Calculated properties

Q: What does GGA-PBEsol give for Pb<sub>4</sub>SnS<sub>5</sub>(100) (I4/m, No. 87) (18.6 Å film) (remark: doubtful: the cells may differ in a second way, such as a distortion that only some of them made, so their differences needn't come from the stated change)?
A: The specific surface energy is 0.36 J/m^2.

Q: What does HSE06 give for V<sub>8</sub>N(100) (P4<sub>2</sub>/mnm, No. 136) (17.2 Å film) (remark: doubtful: it includes the strain energy of another functional's geometry)?
A: The specific surface energy is 3.03 J/m^2.

Q: What does MACE-MPA-0 (machine-learned potential) give for the (001) surface of CaPt4Ge2 (P42/mnm) (3.9 Å film)?
A: The specific surface energy is 1.19 J/m^2.

Q: What does GGA-PBEsol give for Ti<sub>2</sub>NbCN<sub>2</sub>(001) (I4/mmm, No. 139) (12.8 Å film)?
A: The specific surface energy is 1.46 J/m^2.

Q: What does r²SCAN give for CuSnSb(11-20) (P3m1, No. 156) (10.1 Å film)?
A: The specific surface energy is 0.60 J/m^2.

Task: estimate the GGA-PBEsol result for LaNiGe(100) (P4/nmm, No. 129) (10.5 Å film).
Answer: specific surface energy 1.14 J/m^2

Task: estimate the LDA result for CaZn<sub>3</sub>Al(100) (I4mm, No. 107) (6.2 Å film) (remark: doubtful: it includes the strain energy of another functional's geometry).
Answer: specific surface energy 1.10 J/m^2

Task: estimate the LDA result for the (110) surface of Zr2Ni2GaSb (I-42d) (4.2 Å film) (remark: doubtful: it includes the strain energy of another functional's geometry).
Answer: specific surface energy 2.01 J/m^2

Q: What does MACE-MPA-0 (machine-learned potential) give for Ni<sub>2</sub>Cu(101) (I4<sub>1</sub>/amd, No. 141) (10.3 Å film)?
A: The specific surface energy is 2.41 J/m^2.

Task: estimate the HSE06 result for La<sub>4</sub>AgIn(110) (P4/mmm, No. 123) (8.3 Å film) (remark: doubtful: it includes the strain energy of another functional's geometry).
Answer: specific surface energy 0.69 J/m^2

Task: estimate the GGA-PBEsol result for lacunar spinel V<sub>4</sub>GeSe<sub>8</sub>(001) (F-43m, No. 216) (10.0 Å film).
Answer: specific surface energy 0.35 J/m^2

Task: estimate the GGA-PBEsol result for Y<sub>2</sub>Sb(100) (I4/mmm, No. 139) (6.6 Å film).
Answer: specific surface energy 1.04 J/m^2

Task: estimate the HSE06 result for the (100) surface of MnZn2N3 (Cmc21) (9.4 Å film) (remark: not the ground state; doubtful: it includes the strain energy of another functional's geometry).
Answer: specific surface energy 1.06 J/m^2

Q: What does PET-OMat-S (machine-learned potential) give for MgScCu<sub>2</sub>Ga<sub>2</sub>(11-20) (P-3m1, No. 164) (6.4 Å film)?
A: The specific surface energy is 1.29 J/m^2.

Task: estimate the rMS-RPBEl result for SnHg<sub>3</sub>Se<sub>4</sub>(100) (I-42m, No. 121) (15.7 Å film) (remark: doubtful: it includes the strain energy of another functional's geometry).
Answer: specific surface energy 0.11 J/m^2

Q: What does LDA give for Sc<sub>2</sub>Ge<sub>2</sub>Se<sub>5</sub>(010) (Cm, No. 8) (5.5 Å film) (remark: doubtful: it includes the strain energy of another functional's geometry)?
A: The specific surface energy is 0.37 J/m^2.

Q: What does GGA-PBEsol give for NaO<sub>3</sub>(100) (Imm2, No. 44) (9.3 Å film) (remark: doubtful: the cells may differ in a second way, such as a distortion that only some of them made, so their differences needn't come from the stated change)?
A: The specific surface energy is 0.22 J/m^2.

Task: estimate the r²SCAN result for AuCu(001) (I4<sub>1</sub>/amd, No. 141) (12.0 Å film).
Answer: specific surface energy 1.26 J/m^2

Q: What does HSE06 give for the (110) surface of TaCoCuAl (P4mm) (6.0 Å film) (remark: doubtful: it includes the strain energy of another functional's geometry)?
A: The specific surface energy is 2.05 J/m^2.

Q: What does r²SCAN+rVV10 give for the (101) surface of Zr4VN4 (I4/m) (7.6 Å film) (remark: doubtful: it includes the strain energy of another functional's geometry)?
A: The specific surface energy is 2.62 J/m^2.

Q: What does rMS-RPBEl give for Sc<sub>2</sub>AgGa<sub>2</sub>(010) (C2/m, No. 12) (8.5 Å film) (remark: doubtful: it includes the strain energy of another functional's geometry)?
A: The specific surface energy is 1.42 J/m^2.

Task: estimate the GGA-PBEsol result for stannite Cu<sub>2</sub>CdSiTe<sub>4</sub>(100) (I-42m, No. 121) (12.2 Å film).
Answer: specific surface energy 0.62 J/m^2

Task: estimate the GGA-PBEsol result for CoPd<sub>2</sub>(110) (Immm, No. 71) (10.9 Å film).
Answer: specific surface energy 1.81 J/m^2

Task: estimate the PET-OMat-S (machine-learned potential) result for face-centered cubic Ni(001) (12.1 Å film).
Answer: specific surface energy 2.45 J/m^2
In experiments on Ni (Fm-3m), the mean surface energy is 1.86 J/m².